First-principles data

Formula  Symmetry  Theory  Remark  Mixing enthalpy with respect to Cm SnSi<sub>3</sub>Ge<sub>4</sub> and Cm SnSi<sub>3</sub>C<sub>4</sub> [meV atom⁻¹]
SnSi<sub>3</sub>Ge<sub>3</sub>C  Cm  PET-MAD-S 1.6 (machine-learned potential)  doubtful: the cell and its end members may not have kept one structure  135.7